rhodium (111) surface, bare before adsorption, with 24.1 × 10¹⁴ O atoms/cm² adsorbed, 0.75 nm² cell; r²SCAN+rVV10 (remark: a rebuilt layer, which a real surface needn't reach; from a provisional projection; r2SCAN+rVV10's magnetism here may be an artefact); mean ICOHP per O-Rh bond, added O with 3 Rh neighbors: -3.54 eV; ICOBI-derived mean bond order of O–Rh bonds formed by added O having 3 Rh in the first coordination shell: 0.50